Within HSE06, CsPtS2O8 (space group #2) is found to have a magnitude of the largest Pt magnetic moment within atomic spheres of 0.45 Bohr magnetons.
Within HSE06, CoCuRbCl4 (space group #11) is found to have a magnitude of the largest Co magnetic moment within atomic spheres of 2.57 Bohr magnetons.
YMnPaO6 (space group P312) was studied in HSE06, where its magnitude of the largest Mn magnetic moment within atomic spheres equals 2.67 Bohr magnetons.
Within HSE06, Cr2Y2O7 (space group #88) is found to have a magnitude of the largest Cr magnetic moment within atomic spheres of 1.73 Bohr magnetons.
Within HSE06, PdCaCsF6 (space group #74) is found to have a magnitude of the largest Pd magnetic moment within atomic spheres of 0.61 Bohr magnetons.
BiRbCsF6 (space group #163) was studied in HSE06, where its magnitude of the largest Bi magnetic moment within atomic spheres equals 0.15 Bohr magnetons and its magnitude of the largest F magnetic moment within atomic spheres equals 0.12 Bohr magnetons.
PaNCl (space group #59) was studied in HSE06, where its magnitude of the largest Pa magnetic moment within atomic spheres equals 0.70 Bohr magnetons.
Ni2KO4 (space group #2) was studied in HSE06, where its magnitude of the largest Ni magnetic moment within atomic spheres equals 0.86 Bohr magnetons and its magnitude of the largest O magnetic moment within atomic spheres equals 0.12 Bohr magnetons.
Ti7Br16 (space group P21/c) was studied in HSE06, where its magnitude of the largest Ti magnetic moment within atomic spheres equals 1.60 Bohr magnetons.
Within HSE06, CeNa3Br6 (space group #5) is found to have a magnitude of the largest Ce magnetic moment within atomic spheres of 0.99 Bohr magnetons.
Within HSE06, Na2Ni2PaS4 (space group C2/m) is found to have a magnitude of the largest Ni magnetic moment within atomic spheres of 0.59 Bohr magnetons.
Within HSE06, Ti3Mn3Te2O16 (space group #8) is found to have a magnitude of the largest Mn magnetic moment within atomic spheres of 4.12 Bohr magnetons.
VS3O9 (space group #9) was studied in HSE06, where its magnitude of the largest V magnetic moment within atomic spheres equals 2.04 Bohr magnetons.
Within HSE06, ZrI2Br (space group #63) is found to have a magnitude of the largest Zr magnetic moment within atomic spheres of 0.24 Bohr magnetons.
Sn3CoTe (space group #4) was studied in HSE06, where its magnitude of the largest Co magnetic moment within atomic spheres equals 0.54 Bohr magnetons.
Na2CoCO7S (space group #4) was studied in HSE06, where its magnitude of the largest Co magnetic moment within atomic spheres equals 2.60 Bohr magnetons.
BaMoAsO6 (space group P312) was studied in HSE06, where its magnitude of the largest Mo magnetic moment within atomic spheres equals 0.52 Bohr magnetons.
RbPbPdF6 (space group Imma) was studied in HSE06, where its magnitude of the largest Pd magnetic moment within atomic spheres equals 0.62 Bohr magnetons.
Sr2Mn2CmO7 (space group #107) was studied in HSE06, where its largest absolute value of the integrated magnetization in a Cm atomic sphere equals 6.38 Bohr magnetons and its magnitude of the largest Mn magnetic moment within atomic spheres equals 3.11 Bohr magnetons.
Rb2UP2O8 (space group #147) was studied in HSE06, where its magnitude of the largest U magnetic moment within atomic spheres equals 1.70 Bohr magnetons.
VTaSr4O8 (space group #65) was studied in HSE06, where its magnitude of the largest V magnetic moment within atomic spheres equals 1.49 Bohr magnetons.
Within HSE06, AlNiMg14O16 (space group #47) is found to have a magnitude of the largest Ni magnetic moment within atomic spheres of 0.93 Bohr magnetons.
FeMgFrF6 (space group #74) was studied in HSE06, where its magnitude of the largest Fe magnetic moment within atomic spheres equals 4.11 Bohr magnetons.
RaCrAs2O8 (space group #12) was studied in HSE06, where its magnitude of the largest Cr magnetic moment within atomic spheres equals 1.70 Bohr magnetons.